Simulation summary

LAK on r²SCAN geometries gives a Zn atom (neighbours O at 1.89, 1.95, 2.00 and 2.01 Å; nearest metal Zn at 2.97 Å; 3.65 Å from the defect) at an O vacancy (charge +2; the missing O was bonded to 1 In, 1 Ga and 1 Zn; nearest metals Zn at 1.7 Å, In at 2.3 Å, Ga at 2.3 Å, Ga at 3.3 Å and Zn at 3.5 Å) in reduced-density amorphous InGaZnO4 (ρ = 4.75 g cm⁻³) (remark: such values missed their lab check; a learned potential made the glass) a ⁶⁷Zn C_Q of -15.0 MHz and a quadrupole asymmetry parameter η of 0.65.